First-principles data

r2SCAN+rVV10 predicts that Ra9Hg2Se9 (I4/mmm) has an atomic volume of 38.1 Å^3/atom.
r2SCAN+rVV10 gives NH4Mo6S12·3NH3 (Pm) an atomic volume of 14.2 Å^3/atom.
r2SCAN predicts that Hf5NbC6 (C2/m) has an atomic volume of 12.2 Å^3/atom.
r2SCAN gives Na10TaGaP6 (P2_1) an atomic volume of 21.7 Å^3/atom.
r2SCAN gives TaRhGe (F-43m) an atomic volume of 17.4 Å^3/atom.
r2SCAN+rVV10 predicts that BaMg3CrO4(PO4)2 (P-3) has an atomic volume of 12.0 Å^3/atom.
r2SCAN gives Ba2HfNbC2ON (Pmma) an atomic volume of 17.7 Å^3/atom.
r2SCAN predicts that Er2Pd6Be (Fm-3m) has an atomic volume of 16.0 Å^3/atom.
r2SCAN+rVV10 predicts that GdBi31O16Se32 (P4mm) has an atomic volume of 23.8 Å^3/atom.
r2SCAN predicts that Pd3Sb (Pm-3m) has an atomic volume of 16.3 Å^3/atom.
r2SCAN predicts that Mo4GaC3 (P6_3/mmc) has an atomic volume of 12.1 Å^3/atom.
r2SCAN+rVV10 predicts that Mg8MoCd7Sn16As32 (P-4) has an atomic volume of 27.6 Å^3/atom.
r2SCAN predicts that K12BaY13SbS25 (P1) has an atomic volume of 26.3 Å^3/atom.
r2SCAN gives K7Cu5Au24 (Immm) an atomic volume of 21.0 Å^3/atom.
r2SCAN+rVV10 gives Cr22VReO72 (Pm) an atomic volume of 13.8 Å^3/atom.
r2SCAN predicts that La2Bi4Sn6O21 (Fdd2) has an atomic volume of 14.0 Å^3/atom.
r2SCAN predicts that Co3Ni4ZnGa4 (P3m1) has an atomic volume of 11.8 Å^3/atom.
revTPSS gives LaIr3 (R-3m) an atomic volume of 18.1 Å^3/atom.
PBEsol predicts that MgPt2Al2 (I4/mmm) has an atomic volume of 15.3 Å^3/atom.
r2SCAN gives Mg9ScZr8N18 (C2/m) an atomic volume of 11.4 Å^3/atom.
r2SCAN predicts that InTi4N5 (R-3m) has an atomic volume of 10.1 Å^3/atom.
r2SCAN predicts that Ba8Hf3Ta4O24 (I4/mmm) has an atomic volume of 14.6 Å^3/atom.
r2SCAN gives TiVGaC (P6_3mc) an atomic volume of 12.6 Å^3/atom.
r2SCAN+U gives Mo7Si16PO47N (P1) an atomic volume of 11.7 Å^3/atom.